Calculations on randomly placed Ga atoms on Al sites in cubic ruthenium aluminide in Pm-3m (c = 25.0/100 per lattice site, or 50% relative to Al sites only, static ions, directional average) with PBEsol + Kubo-Greenwood yield a residual electrical resistivity of 4.3 μΩ·cm and a residual electrical resistivity normalized by defect concentration of 0.17 μΩ cm per % of sites.

Calculations on randomly placed Cl atoms on Si sites in TiSi2 in Fddd (6.2 per 100 lattice sites, or 9% of the Si sites, atoms at rest, averaged over directions) with r2SCAN + Kubo-Greenwood on PBEsol geometries yield a residual electrical resistivity of 108 μΩ·cm and a residual electrical resistivity normalized by defect concentration of 17 μΩ cm per % of sites.